Calculated properties

Q: What does ωB97M(2)//PBE0-D3(BJ) give for the gas-phase reaction La(OtBu)3 + H2O → La(OH)(OtBu)2 + tBuOH (remark: not checked against measurements)?
A: The reaction enthalpy at 298 K is 11.2 kJ mol⁻¹.

Q: What does r2SCAN-D4//PBE0-D3(BJ) give for the gas-phase reaction Al(N(CH3)2)2(CH3) → Al(N(CH3)2)(CH3N)(CH3) + CH3 (remark: not checked against measurements)?
A: The reaction enthalpy at 298 K is 322.5 kJ mol⁻¹.

Task: estimate the RPBE//PBE0-D3(BJ) result for the gas-phase reaction Sc(Me-amd)Cp2 → ScCp2 + Me-amd (Me-amd: N,N'-dimethylacetamidinate) (remark: not checked against measurements).
Answer: reaction enthalpy at 298 K 343.6 kJ mol⁻¹

Task: estimate the CCSD(T)//ωB97X-D3(BJ) result for the gas-phase reaction MoOCl4 + Si(OH)(OSiH3)3 → MoO(OH)Cl3 + SiCl(OSiH3)3 (second reactant: a molecular model of a lone silanol; surface modeled: silica) (remark: not checked against measurements).
Answer: enthalpy of reaction at 298 K 20.2 kJ mol⁻¹

Task: estimate the CCSD(T)//PBE0-D3(BJ) result for the gas-phase reaction AlH2(CH3CH(CH3)O) → AlH2(CH3CHO) + CH3 (remark: not checked against measurements).
Answer: reaction enthalpy at 298 K 359.3 kJ mol⁻¹

Q: What does r2SCAN+rVV10//PBE0-D3(BJ) give for the gas-phase reaction AlH2(Me-amd) → AlH2 + Me-amd (Me-amd: N,N'-dimethylacetamidinate) (remark: not checked against measurements)?
A: The reaction enthalpy at 298 K is 480.1 kJ mol⁻¹.

Q: What does PBE0-D3(BJ)//ωB97X-D3(BJ) give for the gas-phase proton-transfer reaction MoCl5 + CH3OH → Mo(CH3O)Cl4 + HCl (remark: the same calculation in ωB97M-V missed its lab check on transition metals' reaction enthalpies)?
A: The enthalpy of reaction at 298 K is -37.3 kJ mol⁻¹.

Q: What does PW6B95-D3(BJ)//ωB97X-D3(BJ) give for the gas-phase proton-transfer reaction TaBr5 + N2H4 → Ta(NH2NH)Br4 + HBr (remark: the same calculation in ωB97M-V missed its lab check on transition metals' reaction enthalpies)?
A: The enthalpy of reaction at 298 K is -29.3 kJ mol⁻¹.

Q: What does r2SCAN-D4//PBE0-D3(BJ) give for the gas-phase reaction Pd(hfac)2 + NH3 → Pd(NH2)(hfac) + Hhfac (hfac: hexafluoroacetylacetonato) (remark: not checked against measurements)?
A: The reaction enthalpy at 298 K is 176.8 kJ mol⁻¹.

Q: What does r2SCAN-D4//PBE0-D3(BJ) give for the gas-phase reaction Al(C2H5)2(acac) → AlH(C2H5)(acac) + C2H4 (acac: acetylacetonate) (remark: not checked against measurements)?
A: The reaction enthalpy at 298 K is 128.2 kJ mol⁻¹.

Task: estimate the CCSD(T)//PBE0-D3(BJ) result for the gas-phase reaction Ge(OMe)4 + H2O → Ge(OH)(OMe)3 + MeOH (remark: not checked against measurements).
Answer: reaction enthalpy at 298 K 3.9 kJ mol⁻¹

Q: What does CCSD(T)//PBE0-D3(BJ) give for the gas-phase reaction AlH2(Me-amd) → AlH(CH3NC(CH2)NCH3) + H2 (Me-amd: N,N'-dimethylacetamidinate) (remark: the same calculation in ωB97M-V missed its lab check)?
A: The reaction enthalpy at 298 K is 153.4 kJ mol⁻¹.